Simulation summary

Task: estimate the one-shot HSE06 on r2SCAN+rVV10 orbitals and geometries result for a substrate-free Hf0.5Zr0.5O2 film 8 cation layers thick, cut parallel to the (-101) plane of the monoclinic P21/c crystal (Hf and Zr in alternate planes, with 1 NH3 taken up on each face per 35 Å² cell) (remark: not checked against measurements; sensitive to the arrangement of H; the k-mesh can miss a band edge).
Answer: electron affinity (from the bulk band edge, mean of both faces) 0.91 eV